MS0 predicts that a sheet of PbClI (#156) (4 ML) (remark: doubtful) has an electron affinity of 3.7 eV. DFT (PBEsol) predicts that the MgSnFeF6(100) surface (#5) (7.9-Å-thick slab) has an electron affinity of 3.5 eV. DFT (PBEsol) predicts that the BaBePH(11-20) surface (#156) (13.9-Å-thick slab) has an electron affinity of 2.4 eV. rev-vdW-DF2 gives a sheet of SrCaI4 (#10) (2 ML) an electron affinity of 3.0 eV.